[DFT-PBEsol] ordered Sc0.4In0.2Ga0.4N(001) (C2/m, No. 12), 9.9 Å film: calculated min. direct gap = 0.778 eV
[WC] In2GeS (I-42d), (110) surface, 6.3 Å film: calculated min. direct gap = 0.455 eV
[HSEsol] Cu2SSe3SiZn(010) (Cm, No. 8), 11.5 Å film: calculated min. direct gap = 2.147 eV
[MS-PBEl] BaIn2Te4(100) (P4/nbm, No. 125), 12.7 Å film: calculated min. direct gap = 1.527 eV
[TASK] FrGaS2 (C2/c), (001) surface, 8.2 Å film: calculated min. direct gap = 4.196 eV
[DFT-PBEsol] AuNSr2 (R-3m, No. 166): calculated min. direct gap = 0.515 eV
[HSEsol] Ca2CdO3, (001) slab, about 10 Å thick ({110} on the underlying cubic axes), with Mg for the outermost Ca: calculated min. direct gap = 2.322 eV
[DFT-HSE06] AlGeP(11-20) (P3m1, No. 156), 9.8 Å film: calculated min. direct gap = 0.957 eV
[HISS] CuRb2Se4Ta (Fddd, No. 70): calculated min. direct gap = 3.382 eV
[HISS] La2GeI2 (P-3m1), sheet, 1 layer: calculated min. direct gap = 0.957 eV, harmonic average of the effective mass of holes over crystal directions = 0.593 m₀
[DFT-r2SCAN] CdS2SeZn2(10-10) (P6_3mc, No. 186), 10.3 Å film: calculated min. direct gap = 2.111 eV
[HSE12s+SOC] ordered GaP0.8Sb0.2(100) (I-4, No. 82), 8.8 Å film: calculated min. direct gap = 1.635 eV